formula & symmetry & functional & remark & energy relative to the composition-weighted average of SbCl$_{4}$ and BiCl$_{4}$ in their Cmmm forms [meV atom⁻¹] \\
\hline
BiSbCl$_{8}$ & #71 & PBE+D3(BJ) & doubtful: the cell and its end members may not have kept one structure & -15.19 \\